Computed values

cubic Zn4SeS3 [P-43m], molybdenum on the zinc site (MoZn), chemically ordered alloy by DD-RSH-CAM (remark: less sure for a partly filled d or f shell) → transition level ε(2+/+) measured from the VBM 1.27 eV, transition level ε(2+/+) measured down from the CBM 2.44 eV, transition level ε(+/0) measured from the VBM 2.10 eV, transition level ε(+/0) measured down from the CBM 1.60 eV, transition level ε(0/-) measured from the VBM 3.04 eV, transition level ε(0/-) measured down from the CBM 0.67 eV
ZnSe (zinc selenide), indium on the zinc site (InZn), most stable configuration of each charge state by DD-r2SCAN (remark: not checked against measurements) → relaxation volume for q = +1, EF at the VBM 14.2 Å^3, relaxation volume in charge state +1 with the Fermi level at the conduction band minimum 25.4 Å^3, ∂E^f/∂ε_biax, (001) plane, tensile ε > 0, q = +1, EF = VBM -49 meV/%, strain derivative of the defect formation energy under uniaxial tension along [110], charge state +1, Fermi level at the VBM -25 meV/%
zircon (ZrSiO4), fluorine-vacancy pair (FO–VO), charge -2, spin 1/2, about Cs symmetry, nucleus: Zr with 7 O at 2.23 to 2.79 Å and 1 Si at 2.52 Å, with the most spin by DD-PBE0 on HSE06 geometries (remark: not checked against measurements) → ⁹¹Zr nuclear quadrupole coupling constant (NQCC) 14.7 MHz
amorphous InGaO_x (In/Ga = 3/1), O atom (bonded to 3 In at 2.05 to 2.10 Å), defect-free quenched configuration #7 by HSE06 on r2SCAN geometries (remark: such values missed their lab check; a learned potential made the glass) → nuclear quadrupole coupling constant C_Q of ¹⁷O 4.74 MHz
amorphous InGaZnO_x (In/Ga/Zn molar ratio 4/2/3), Zn atom (bonded to 5 O; to 4 O without the defect; 3.79 Å from the defect) at an O vacancy with one H 2.7 Å away (charge -1; as H on metal; the missing O was bonded to 1 In, 1 Ga and 1 Zn; the metals nearest to the vacant site are Zn at 1.8 Å, In at 1.8 Å, In at 2.8 Å, In at 2.9 Å and Ga at 3.1 Å) by DFT (r2SCAN) (remark: not checked against measurements; a learned potential made the glass; metals trap two of the electrons, and in HSE06 such forms are almost never as stable as charge +1; without the cell's charged background, about 0.2 eV higher per unit of positive charge; with the core hole its sign may differ) → Zn 1s binding energy shift in the initial-state approximation, relative to the Zn mean in the pristine film -0.14 eV, initial-state chemical shift of the Zn 1s XPS binding energy from the same atom's defect-free value -0.45 eV
antipolar o-ZrO2 (Pbca) with 6.25% Ca cation substitution compensated by 3.12% vacancies on the O sublattice, lattice-matched to the polar phase's (111) plane under 0% biaxial strain, own minimum-energy orientation, cation disorder from a single Zr30Ca2O62 SQS by DFT-PBEsol (remark: not checked against measurements) → min(apc, bpc, cpc) 5.038 Å, pseudocubic lattice parameter bpc, with apc ≤ bpc ≤ cpc 5.117 Å, largest pseudocubic lattice parameter 5.248 Å
the aqueous cleavage of the Si-Cl bond of Si(SiH3)3-Cl (a cluster model of silicon after a halogen's etch) by HF2⁻, 2 further explicit waters, etchant at 1 mol/L, associative path by ωB97M-V/C-PCM//B3LYP-D4 (remark: this method missed its lab check; the change with temperature is unreliable; rough, as its top isn't a saddle) → per-bond log10 TST rate (rate in s⁻¹) for 1 M etchant at T = 80 °C 8.9
amorphous GaZnO_x (Ga/Zn = 2/1), O atom (bonded to 2 Ga and 1 Zn; 3.08 Å from the defect) at an O vacancy holding one H (charge +1; as H on metal; the missing O was bonded to 2 Ga and 1 Zn; nearest metals Ga at 1.9 Å, Zn at 2.0 Å, Ga at 2.5 Å, Ga at 2.5 Å and Zn at 3.5 Å) by HSE06 on r2SCAN geometries (remark: such values missed their lab check; a learned potential made the glass; includes a lasting rearrangement of the glass) → nuclear quadrupole coupling constant C_Q of ¹⁷O 5.75 MHz
orthorhombic PbZrO3 (lead zirconate) [Pbam], niobium on the lead site (NbPb), 4h Wyckoff site, 8 O neighbours, mean distance 2.73 Å by r2SCAN with HSE06 band edges → zero-phonon line energy E_ZPL for capture of a hole by the defect with charge +1 2.83 eV, lattice relaxation energy for hole capture by the +1 charge state 0.99 eV, mean energy of the phonons coupled to hole capture by a centre of charge +1 62 meV, lower bound on the Huang–Rhys factor S for hole capture in charge state +1 15.9, classical activation energy for non-radiative capture of a hole by the defect with charge +1 0.86 eV, emission bandwidth at 300 K for hole capture by a center of charge +1 0.64 eV
bare α-Al2O3(1-102), ordered monolayer of the amine C10H6F17N (R-NH2 → RNH2*, R = 1H,1H,2H,2H-perfluorodecyl), 2.05 molecules per nm², 1 per cell by rev-vdW-DF2 → number of gauche defects in the chains 0 per cell, number of adsorbate–surface bonds averaged over the molecules 1 per molecule, adsorbate nitrogen to surface aluminum bond length 2.01 Å
bare Ru(0001), C atom (in C8H20N2Si; bonded to 3 H and C; C-C 1.53 Å; one of 3 alike) of reacted SiH2(NHtBu)2 (split into C8H21N2Si (on Ru) and H (on Ru)), coverage 0.63 per nm² by RPBE ΔSCF on r2SCAN+rVV10 geometries (remark: not checked against measurements; other products may be lower; a charge-transfer final state, so the main line may lie higher) → core-level C 1s binding-energy shift (relative to C bonded to 3 H and C in gaseous SiH2(NHtBu)2, after adding the adsorbate-free surface's work function) -0.51 eV
Q³ α-cristobalite SiO2(101) surface (4.9 SiOH nm⁻²), band of the skeletal bend at C bonded to Mo and O (mixed with the skeletal bend at Mo bonded to five C and O; torsion of OH bonded to Si; the 4th highest in wavenumber of 4 such; one mode per cell) at the reacting site after the step Mo(CO)6 → Mo(CO)5* + CO, 1.6 nm² per periodic cell by r2SCAN+rVV10 (remark: such values missed their lab check in r2SCAN+rVV10; the product may have lower forms; less sure, as it couples to atoms that were held) → vibrational frequency in the harmonic approximation 332 1/cm, harmonic wavenumber ν̃ of the deuterated analogue (D instead of H) 335 1/cm
amorphous InGaZnO_x (In/Ga/Zn molar ratio 1/1/2), O atom (neighbours Zn at 1.87 Å (which has 3 O), Zn at 1.96 Å (4 O), Zn at 1.97 Å (5 O), In at 2.26 Å (5 O); 2.96 Å from the defect) at an O vacancy (charge +2; the missing O was bonded to 1 Ga and 2 Zn; nearest metals Zn at 2.4 Å, Zn at 2.5 Å, Ga at 3.0 Å, Zn at 3.1 Å and Ga at 3.3 Å) by HSE06 on r2SCAN geometries (remark: such values missed their lab check; a learned potential made the glass) → nuclear quadrupole coupling constant C_Q of ¹⁷O 2.38 MHz, electric field gradient asymmetry parameter 0.61
reactant-complex minimum on the gas-phase potential energy surface for the oxidative addition Pt(CH3)2(CO) + SiH2Cl2 → PtH(SiHCl2)(CH3)2(CO), multiplicity: singlet by ωB97M-V//ωB97X-D3(BJ) (remark: not checked against measurements) → H_rel (298 K, separated reactants as zero) -49.0 kJ/mol
tetragonal TaAl3 (tantalum trialuminide) [I4/mmm], D0₂₂, ideal tension in [101], relaxed transverse and shear stresses by DFT (r2SCAN) → lowest normal-mode frequency of a small supercell at tensile strain ε = 12.5% (centre-of-mass translations omitted, negative for an unstable mode) 1.11 THz
adsorbate-free wurtzite-structure ZnO(10-10), ordered monolayer of the phosphonic acid C11H26NO3P (R-PO(OH)2 → RPO3H* + H*, R = 11-aminoundecyl, H* on a surface anion), molecules packed at 2.98 per nm², 1 to a cell by optB88-vdW on rev-vdW-DF2 geometries (remark: this kind of calculation missed its lab check; such changes were mostly too negative) → ΔΦ (vacuum level shift, no band bending) -1.37 eV
clean (110) surface of InSb, neutral Si atom on Sb's site, in-plane supercell area 1.80 nm² by r2SCAN+rVV10 (remark: this method missed its lab check) → energy change on moving the atom from the sixth layer to the top layer 0.34 eV, segregation energy from the sixth atomic layer to the second atomic layer, negative if favourable 0.02 eV, ΔE_seg(L6→L3), negative for favourable segregation 0.06 eV, fourth-layer segregation energy, referenced to the sixth layer, negative if favourable -0.01 eV
Si dangling bond (backed by three O) with added CH3 near the interface of SiO2 on Si0.75Ge0.25(110) strained to Si, depth in a-SiO2 = 4.3 Å, relative to interface 2 by hybrid DFT (HSE06) (remark: one site in one model; shallow levels aren't counted; a lower structure may be missing) → charge state stable throughout the band gap of Si0.75Ge0.25 0.00 e
V-substituted 2H-MoSe2 (P63/mmc, 4.17% of Mo replaced, N_V = 6.7×10²⁰ cm⁻³), bulk layered host at its undoped r2SCAN+rVV10 lattice constants, regularly spaced neutral dopants, without spin-orbit effects by r2SCAN on r2SCAN+rVV10 geometries (remark: the same calculation in HSE06 missed its lab check) → optical effective mass along c of the undoped host in the rigid-band approximation at the same hole concentration 1.31 mₑ, optical effective mass perpendicular to the c axis of the undoped host in the rigid-band approximation at the same hole concentration 0.895 mₑ
reaction of H3PO4 with Si(OH)3–OSi(OH)3 (model compound for SiO2) that cleaves the Si–O linkage in aqueous solution, 1 additional explicit water molecule(s), 1 M etchant, competing associative route other than the lowest path found by LC-ωPBE-D3(BJ)/SMD//B3LYP-D4 (remark: this method missed its lab check) → free energy of activation ΔG_act (25 °C, max. rise from reactants or any prior minimum) 76.8 kJ/mol
cubic SiC (silicon carbide) [F-43m], substitutional F on the C site at the C-core 90° Shockley partial, Burgers vector 1/6⟨112⟩, line along ⟨110⟩, glide plane (111), core structure: glide set, with the double-period reconstruction, one defect per 12.3 Å of line by HSE06 on r2SCAN geometries (remark: the same calculation in r2SCAN missed its lab check in Si) → dislocation binding energy for a Fermi level 0.55 eV above the valence band maximum, positive if attractive 2.26 eV, dislocation binding energy for a Fermi level 2.23 eV above the valence band maximum, positive if attractive 3.49 eV
amorphous GaZnO_x (Ga/Zn = 5/1), O atom (bonded to 3 Ga; 2.59 Å from the defect) at interstitial H (charge -1; as H on metal; nearest metals Ga at 1.7 Å, Zn at 1.7 Å, Ga at 3.0 Å, Ga at 3.1 Å and Ga at 3.2 Å) by HSE06 on r2SCAN geometries (remark: such values missed their lab check; a learned potential made the glass; usually not the lowest form at this charge; includes a lasting rearrangement of the glass) → nuclear quadrupole coupling constant C_Q of ¹⁷O -3.10 MHz
Ti(OiPr)4 adsorbed on chlorinated monoclinic HfO2(-111), with 2.3 terminal Cl and 6.9 bridging Cl per nm², coverage 0.57 per nm², intact by RPBE-D3//r2SCAN+rVV10 (remark: not checked against measurements) → energy of adsorption, negative when adsorption is favorable -0.91 eV
B-doped silica glass with B/Si = 4/15 (simulated as Si30B8O72), reaction Si-O + NH3 → Si-NH2 + H-O of one molecule with one Si-O bond, product structure from scission of a representative 1.61 Å bond in a 148° Si–O–Si bridge, target Si originally bound to 4 O, departing O to 2 Si by r2SCAN+rVV10 (remark: the glass is a bond-switching model) → QTAIM charge of the attacked Si center 3.23 e, QTAIM charge of the leaving O atom -1.50 e, Bader charge on the N atom of the molecule -1.62 e, Bader charge of the transferred hydrogen 0.65 e
cubic C (carbon) [Fd-3m], tin-hydrogen pair (Sn_C–H_i), net spin moment: 1 μB for charge 0, 0 μB for charge -1 by DFT (r2SCAN) (remark: the pair isn't bound at some charges; this method missed its lab check) → transition level ε(0/-) measured from the VBM 3.24 eV, transition level ε(0/-) measured down from the CBM 1.12 eV
Mg3CdTe4 [P-43m], interstitial W, an ordered alloy by hybrid DFT (HSE06) (remark: a lower state may be missing; spin-orbit coupling matters here, and is left out; less sure for a partly filled d or f shell; the host's gap may be too narrow; this method missed its lab check) → transition level ε(3+/2+) measured from the VBM 0.76 eV, transition level ε(3+/2+) measured down from the CBM 1.99 eV
amorphous InGaZnO_x (In/Ga/Zn molar ratio 3/2/1), H atom (neighbours Ga at 1.64 Å (which has 3 O), Zn at 1.89 Å (4 O); nearest O at 2.64 and 2.66 Å) at an O vacancy holding one H (charge +1; as H on metal; the missing O was bonded to 1 Ga and 3 Zn; nearest metals Ga at 1.8 Å, Zn at 2.1 Å, Zn at 2.4 Å, Zn at 2.5 Å and In at 3.2 Å) by HSE06 on r2SCAN geometries (remark: such values missed their lab check, which had only other elements; a learned potential made the glass) → ²H quadrupole coupling constant C_Q 0.068 MHz, electric field gradient asymmetry parameter 0.28
amorphous InGaZnO_x (In/Ga/Zn molar ratio 2/3/1), O atom (bonded to 2 In and 1 Ga; 3.28 Å from the defect) at interstitial H (charge -1; as a hydroxyl; nearest metals Zn at 2.3 Å, Ga at 2.5 Å, In at 2.7 Å, In at 3.0 Å and Ga at 3.1 Å) by LAK on r2SCAN geometries (remark: such values missed their lab check; a learned potential made the glass; it may ionize in a larger cell; metals trap two of the electrons, and in HSE06 such forms are almost never as stable as charge +1; includes a lasting rearrangement of the glass) → nuclear quadrupole coupling constant C_Q of ¹⁷O 4.80 MHz
3-atom Sb cluster on bare CoSi2(111), ending in a Si-Co-Si trilayer, lowest-energy structure found, unreacted with the surface by r2SCAN+rVV10 (remark: this method missed its lab check) → energy gain per atom on clustering of isolated adatoms (positive if clustering is favorable) -0.17 eV, energy cost of splitting off one atom as an isolated adatom 0.02 eV, mean adsorption energy per atom relative to free atoms (positive = exothermic) 3.84 eV
Ru_i in amorphous TiSi2O6, charge state q = 0, lowest-energy site per supercell, averaged over supercells by HSE06 on r2SCAN geometries (remark: not checked against measurements; a learned potential made the glass; an electronic state is unsure) → solution energy relative to a free ruthenium atom -2.14 eV
low-density a-InGaZnO4 (ρ = 5.53 g/cm³), O atom (bonded to 1 In, 1 Ga and 1 Zn; 3.44 Å from the defect) at an O vacancy (charge +2; the missing O was bonded to 1 In, 1 Ga and 2 Zn; nearest metals Zn at 1.5 Å, Ga at 2.3 Å, In at 2.4 Å, Ga at 3.2 Å and Zn at 3.3 Å) by DFT (r2SCAN) (remark: not checked against measurements; a learned potential made the glass; without the cell's charged background, about 0.2 eV higher per unit of positive charge; with the core hole its sign may differ) → O 1s binding energy shift in the initial-state approximation, relative to the O mean in the pristine film -0.01 eV, initial-state chemical shift of the O 1s XPS binding energy from the same atom's defect-free value 0.33 eV
the product complex of the gas-phase ligand exchange IrCl(CO)3 + Al(N(CH3)2)3 → Ir(N(CH3)2)(CO)3 + Al(N(CH3)2)2Cl, singlet by PBE0-D3(BJ)//ωB97X-D3(BJ) (remark: not checked against measurements) → H_rel (298 K, separated reactants as zero) -176.9 kJ/mol